DFT results

| Formula | Symmetry | System | Theory | Remark | Result |
|---|---|---|---|---|---|
| CaZnMn4Se8 | F-43m | - | MACE-MPA-0 (machine-learned potential) | not the ground state | GH 9.88 GPa; Young's modulus (Voigt–Reuss–Hill average) 28.00 GPa; highest Γ-point phonon frequency of the simulation cell 249.0 cm^-1; ν_VRH 0.417; aggregate compressional wave velocity VP 3.802 km s⁻¹; aggregate shear-wave velocity VS 1.437 km s⁻¹ |
| IrPd2NiGe2 | P-4m2, no. 115 | - | DFT (PBEsol) | - | computed bandgap 0.0 eV |
| (010)-oriented Ta2AsP surface | Imm2, no. 44 | thickness t = 6.8 Å | DFT (PBEsol) | - | electron work function 4.8 eV |
| zirconium diboride | - | (11-20) surface slab, thickness ~9 Å, Hf replacing the outermost Zr atoms | r²SCAN+rVV10 | - | electronic density of states near the Fermi level (within about 0.2 eV) 0.431 states/eV per atom |